Calculated properties

## ordered CdSe1.5S0.5 (P21), temperature: 600, bands: hse06, carriers: holes, doping: 19
AMSET without the carriers' screening of phonons (r2SCAN's bands fitted to HSE06's, with spin-orbit coupling) results
Seebeck coefficient calculated with AMSET at 600 K and a hole concentration of 10¹⁹ cm⁻³: 438 μV/K
AMSET power factor S²σ at optimal hole doping at 600 K: 18.6 μW/(cm K²)
doping-optimised p-type AMSET power factor along the most favourable axis at 600 K: 19.4 μW/(cm K²)
p-type power factor anisotropy at 600 K (AMSET, best-axis peak over worst-axis value at the same doping): 1.1
peak p-type ZT at 600 K with an assumed lattice thermal conductivity: 0.71